Sc<sub>3</sub>PbB (Pm-3m) / DFT (r2SCAN) / sunlight absorbed by an opaque piece: 51 % / daylight through a 10 nm film: 24 % / mean interband ε2 from 800 to 2500 nm: 17
TiCu<sub>3</sub>Ga (Cmcm) / DFT (r2SCAN) / wavelength (dip in reflectance): 440 nm / reflectance (dip in reflectance): 41 %
Ag<sub>4</sub>Au<sub>5</sub> (I4/mmm) / DFT (r2SCAN) / states at the Fermi level per eV per atom of its element (Ag 4d): 0.041 / states at the Fermi level per eV per atom of its element (Au 5d): 0.067
V2Mo3Cr4 (P-3m1) / DFT (r2SCAN) / electrons per atom (filled shells, V 3d): 3.8 / band centre from the Fermi level (filled shells, V 3d): -1.69 eV / electrons per atom (filled shells, Mo 4d): 5.3 / band centre from the Fermi level (filled shells, Mo 4d): -2.61 eV / electrons per atom (filled shells, Cr 3d): 5.1 / band centre from the Fermi level (filled shells, Cr 3d): -1.89 eV
PdAu<sub>6</sub> (R-3m) / DFT (r2SCAN) / interband ε2 (0.5 eV): 47 / interband ε2 (0.75 eV): 16 / interband ε2 (1 eV): 12 / interband ε2 (1.25 eV): 11 / interband ε2 (1.5 eV): 10 / interband ε2 (2 eV): 10
Sc2MgIr4In (P4/mmm) / DFT (r2SCAN) / field gradient Vzz (Mg): 0.03 ×10²¹ V/m² / field gradient Vzz (In): 0.69 ×10²¹ V/m² / field gradient's asymmetry (In): 0.00 / quadrupole coupling size (In): 13.0 MHz / highest NQR line (In): 2.16 MHz
BaMgIrO<sub>6</sub> (P312) / DFT (r2SCAN) / bulk modulus: 72 GPa
HoCu4Al8 (I4/mmm) / DFT (r2SCAN) / interband ε2 (0.5 eV): 78 / interband ε2 (0.75 eV): 77 / interband ε2 (1 eV): 53 / interband ε2 (1.25 eV): 50 / interband ε2 (1.5 eV): 40 / interband ε2 (2 eV): 33